Computed values

With ωB97M-V//r²SCAN+rVV10, we obtain for CF3COOH adsorbed on 4H-SiC(0001), with one OH on each top Si atom (coverage 1.02 per nm², intact) (remark: not checked against measurements; an idealized termination) an E_slab+ads − E_slab − E_ads,free of -0.67 eV.